Computed values

* Ag24SbO4(PO4)7 (I23): r2SCANh theoretical band gap including spin-orbit coupling 1.24 eV, crystal density 6.46 g/cm3, formation energy ΔE_cp relative to the most competing phases 23 meV atom⁻¹
* triclinic Sn24Ge7SiO40 (P1): r2SCANh theoretical band gap including spin-orbit coupling 2.37 eV, crystal density 5.68 g/cm3, formation energy ΔE_cp relative to the most competing phases 105 meV atom⁻¹
* monoclinic Bi15YO24 (Pm): HSE06 theoretical band gap including spin-orbit coupling 2.44 eV
* Bi15GaZr8O40 (P1): r2SCANh theoretical band gap including spin-orbit coupling 2.82 eV, crystal density 8.93 g/cm3
* orthorhombic Mo7WCu16O32 (I222): r2SCANh theoretical band gap including spin-orbit coupling 2.37 eV, crystal density 4.79 g/cm3, formation energy ΔE_cp relative to the most competing phases 60 meV atom⁻¹
* triclinic Al7In24BiN32 (P1): r2SCANh theoretical band gap including spin-orbit coupling 1.04 eV, crystal density 6.53 g/cm3, formation energy ΔE_cp relative to the most competing phases 91 meV atom⁻¹
* triclinic Mo4SrBa3O16 (P1): HSE06 theoretical band gap including spin-orbit coupling 5.64 eV, crystal density 4.82 g/cm3, formation energy ΔE_cp relative to the most competing phases 5 meV atom⁻¹
* rhombohedral InBi15La16O48 (R3): B3LYP theoretical band gap including spin-orbit coupling 4.04 eV, crystal density 7.15 g/cm3
* triclinic Sn4Cd8Ge4AsP15 (P1): r2SCANh theoretical band gap including spin-orbit coupling 1.46 eV, crystal density 4.77 g/cm3, formation energy ΔE_cp relative to the most competing phases 6 meV atom⁻¹
* NaAg7Al8O16 (P-6m2): HSE06 theoretical band gap including spin-orbit coupling 2.96 eV, crystal density 5.89 g/cm3, formation energy ΔE_cp relative to the most competing phases 36 meV atom⁻¹
* cubic Zn3Cd12PbS16 (I-43m): r2SCANh theoretical band gap including spin-orbit coupling 1.98 eV, crystal density 4.78 g/cm3, formation energy ΔE_cp relative to the most competing phases 34 meV atom⁻¹
* monoclinic GaSn16B7F56 (Cm): HSE06 theoretical band gap including spin-orbit coupling 4.93 eV
* tetragonal Cu32Ba15GeO32 (I-4m2): r2SCAN theoretical band gap including spin-orbit coupling 1.61 eV
* rhombohedral Al7GaO12 (R-3): HSE06 theoretical band gap including spin-orbit coupling 7.41 eV
* monoclinic Ga8InCd16Ag7S32 (Cm): r2SCANh theoretical band gap including spin-orbit coupling 1.40 eV, crystal density 4.67 g/cm3, formation energy ΔE_cp relative to the most competing phases 22 meV atom⁻¹
* Sc23InAl40O96 (C222): HSE06 theoretical band gap including spin-orbit coupling 5.84 eV
* Rb8Na15AgSb8Se32 (I-4): HSE06 theoretical band gap including spin-orbit coupling 2.31 eV, crystal density 3.68 g/cm3, formation energy ΔE_cp relative to the most competing phases 0 meV atom⁻¹
* monoclinic SnGa8Mg7Ag16F56 (C2/m): HSE06 theoretical band gap including spin-orbit coupling 2.68 eV
* triclinic Ti7Pb24SiO40 (P1): r2SCANh theoretical band gap including spin-orbit coupling 3.42 eV, crystal density 7.74 g/cm3, formation energy ΔE_cp relative to the most competing phases 31 meV atom⁻¹
* SrCa11(O2)6F12 (P1): HSE06 theoretical band gap including spin-orbit coupling 5.74 eV
* monoclinic In7Mg16BiP8N32 (Cm): r2SCANh theoretical band gap including spin-orbit coupling 2.22 eV, crystal density 4.56 g/cm3, formation energy ΔE_cp relative to the most competing phases 47 meV atom⁻¹
* TlAg16Ga7B8Se32 (I-4): HSE06 theoretical band gap including spin-orbit coupling 1.68 eV, crystal density 5.85 g/cm3, formation energy ΔE_cp relative to the most competing phases 26 meV atom⁻¹
* W7MoSe16 (P-6m2): HSE06 theoretical band gap including spin-orbit coupling 1.40 eV
* orthorhombic Zn7Mg40PbN32 (Imm2): r2SCANh theoretical band gap including spin-orbit coupling 1.09 eV, crystal density 3.51 g/cm3, formation energy ΔE_cp relative to the most competing phases 143 meV atom⁻¹